r2SCAN run on hexagonal Mg2RuAl in P6_3/mmc finished: density = 4.186 g/cm³, mean distance to the nearest neighbour = 2.671 Å, lattice constant a = 4.336 Å, lattice constant c = 8.610 Å, mean distance from the Al site to its 3 nearest neighbours = 2.503 Å
r2SCAN run on Ta3As in Pm-3n finished: density = 15.20 g/cm³, mean distance to the nearest neighbour = 2.641 Å, lattice constant a = 5.130 Å, mean distance from the Ta site to its 14 nearest neighbours = 2.981 Å
r2SCAN run on Ta8Ge3C in P422 finished: density = 14.68 g/cm³, mean distance to the nearest neighbour = 2.516 Å, lattice constant a = 6.051 Å, lattice constant c = 5.182 Å, mean distance from the Ge site to its 10 nearest neighbours = 2.638 Å
r2SCAN run on rhombohedral Sr4As2HBr in R-3m finished: density = 3.977 g/cm³, mean distance to the nearest neighbour = 3.087 Å, lattice constant a = 4.530 Å, lattice constant c = 40.97 Å, mean distance from the As site to its 6 nearest neighbours = 3.053 Å
r2SCAN run on monoclinic TaNb3V in Cm finished: density = 9.897 g/cm³, mean distance to the nearest neighbour = 2.767 Å, lattice constant a = 10.22 Å, lattice constant b = 3.252 Å, lattice constant c = 7.228 Å, β of the conventional cell = 134.5 °
HSE06 run on tetragonal molybdenum(VI) oxide in P4/ncc finished: density = 4.257 g/cm³, mean distance to the nearest neighbour = 1.776 Å, lattice constant a = 5.135 Å, lattice constant c = 8.519 Å, mean distance from Mo to its 5 nearest neighbours = 1.839 Å [experimental value: MoO3 (Pnma): density = 4.696 g/cm³ (299 K)]
r2SCAN run on ZnCdHg2SeS2Te in Pm finished: density = 6.497 g/cm³, mean distance to the nearest neighbour = 2.527 Å, lattice constant a = 7.035 Å, lattice constant b = 4.219 Å, lattice constant c = 7.316 Å, β of the conventional cell = 90.10 °
r2SCAN run on rhombohedral aluminum nitride in R3m finished: density = 3.265 g/cm³, mean distance to the nearest neighbour = 1.890 Å, lattice constant a = 3.096 Å, lattice constant c = 37.68 Å, shortest distance from Al to another atom = 1.889 Å [experimental value: AlN (P63mc): density = 3.3 g/cm³ (ceramic, 99% purity)]
r2SCAN+D3(BJ) run on rhombohedral ThOHBr in R-3m finished: density = 7.604 g/cm³, mean distance to the nearest neighbour = 2.478 Å, lattice constant a = 3.940 Å, lattice constant c = 32.06 Å, mean distance from the Br site to its 7 nearest neighbours = 3.077 Å
r2SCAN run on tetragonal Pd6CuNiZn4 in I4/mmm finished: density = 10.42 g/cm³, mean distance to the nearest neighbour = 2.591 Å, lattice constant a = 4.285 Å, lattice constant c = 17.74 Å, mean distance from Cu to its 14 nearest neighbours = 2.758 Å, mean distance from Ni to its 14 nearest neighbours = 2.758 Å
r2SCAN run on trigonal In3P2 in P-3m1 finished: density = 5.472 g/cm³, mean distance to the nearest neighbour = 2.794 Å, lattice constant a = 4.562 Å, lattice constant c = 6.842 Å, mean distance from the P site to its 7 nearest neighbours = 2.905 Å
PBEsol run on orthorhombic Cd2SnS3 in Immm finished: density = 5.805 g/cm³, mean distance to the nearest neighbour = 2.702 Å, lattice constant a = 3.892 Å, lattice constant b = 5.579 Å, lattice constant c = 11.58 Å, mean distance from Cd to its 6 nearest neighbours = 2.733 Å